First-principles data

At the r²SCAN level, orthorhombic MgCoAlO4 (space group Imma) shows a shear modulus G of 96 GPa and a Young's modulus of 250 GPa. At the r²SCAN+U level, cubic Ni2Sc2O7 (space group Fd-3m) shows a shear modulus G of 139 GPa and a Young's modulus of 347 GPa. According to r²SCAN, monoclinic MgZnMoO5 (space group C2/m) has a shear modulus G of 29 GPa and a Young's modulus of 74 GPa. At the r²SCAN level, corundum-type Cr2O3 shows a shear modulus G of 118 GPa and a Young's modulus of 304 GPa. Experimentally, it has a shear modulus of 130 GPa (α-alumina structure, polycrystal, 300 K) and a Young's modulus of 283 GPa (bulk oxide). At the r²SCAN level, triclinic Li11Mg2Ga5Al6O24 (space group P1) shows a shear modulus G of 55 GPa and a Young's modulus of 139 GPa. At the r²SCAN level, NbMo4As4 (space group I4/m) shows a shear modulus G of 92 GPa and a Young's modulus of 232 GPa. According to r²SCAN+U, CrVTeO6 (space group P42nm) has a shear modulus G of 110 GPa and a Young's modulus of 283 GPa. At the r²SCAN+rVV10 level, orthorhombic PoO(TeO3) (space group Ima2) shows a shear modulus G of 33 GPa and a Young's modulus of 80 GPa. At the r²SCAN level, orthorhombic Ti3Mo3Re (space group Pnma) shows a shear modulus G of 47 GPa and a Young's modulus of 130 GPa. According to r²SCAN, orthorhombic LaScO3 (space group Pnma) has a shear modulus G of 86 GPa and a Young's modulus of 221 GPa. At the r²SCAN level, cubic Ti3AlC4 (space group Pm-3m) shows a shear modulus G of 155 GPa and a Young's modulus of 385 GPa. At the r²SCAN+rVV10 level, CuSi2N3 (space group Cmc21) shows a shear modulus G of 112 GPa and a Young's modulus of 281 GPa. At the r²SCAN+U level, triclinic CaMn2(P2O7)2 (space group P1) shows a shear modulus G of 38 GPa and a Young's modulus of 95 GPa. At the r²SCAN level, monoclinic K2VSeO5F (space group P21/c) shows a shear modulus G of 8 GPa and a Young's modulus of 21 GPa. At the r²SCAN level, orthorhombic PrNi (space group Cmcm) shows a shear modulus G of 16 GPa and a Young's modulus of 44 GPa. According to r²SCAN+rVV10, orthorhombic RbMg2BiTe (space group Pnma) has a shear modulus G of 15 GPa and a Young's modulus of 37 GPa. At the r²SCAN level, monoclinic La2Ir2Al (space group C2/c) shows a shear modulus G of 26 GPa and a Young's modulus of 73 GPa. At the r²SCAN level, Y5Sb4 (space group Cmce) shows a shear modulus G of 33 GPa and a Young's modulus of 84 GPa. At the r²SCAN level, orthorhombic ReNi2 (space group Immm) shows a shear modulus G of 127 GPa and a Young's modulus of 333 GPa. According to r²SCAN+rVV10, NaGaO2 (space group Pnma) has a shear modulus G of 41 GPa and a Young's modulus of 106 GPa. At the r²SCAN level, triclinic Te20O41 (space group P1) shows a shear modulus G of 27 GPa and a Young's modulus of 61 GPa. According to r²SCAN, trigonal TiRh2Ga2 (space group P-3m1) has a shear modulus G of 45 GPa and a Young's modulus of 123 GPa. According to r²SCAN, orthorhombic SnAs2 (space group Pnnm) has a shear modulus G of 23 GPa and a Young's modulus of 61 GPa. According to r²SCAN+U, monoclinic LiMg4AlV4O10 (space group P21/m) has a shear modulus G of 120 GPa and a Young's modulus of 292 GPa.